{"formula": "MgGeAs2 (110) covered by CuInSe2 (110)", "xc": "r²SCAN+rVV10", "work of separation [J/m²]": 1.33, "shortest distance across [Å]": 2.35, "interface dipole [eV]": 0.133}